[r2SCAN meta-GGA] MgTi3Pt4 (Pmma): states at the Fermi level = 0.55 per eV per atom
[r2SCAN meta-GGA] Mg2Ag6Al (P42/mnm): states at the Fermi level = 0.22 per eV per atom
[r2SCAN meta-GGA] Sc6SbSe5 (C2/m): states at the Fermi level = 0.55 per eV per atom
[r2SCAN meta-GGA] Y3Cu5Al6 (Pmmn): states at the Fermi level = 0.36 per eV per atom